rev-vdW-DF2 predicts that the reaction CuCl* + Al* → AlCl* + Cu* on Al/Cu-terminated η2-CuAl(001) (axes b < c < a) (remark: the saddle is only one stage's, and another may be higher; DFT didn't follow the whole path) has a Cu-Cl distance in the transition state (breaking bond) of 2.18 Å, a Cl-Al distance in the transition state (forming bond) of 3.09 Å, a magnitude of the transition state's imaginary frequency (rigid slab) of 59 cm-1, a net Bader charge on the adsorbate in the transition state of -0.53 e and a zero-point correction to the forward barrier of -0.02 eV.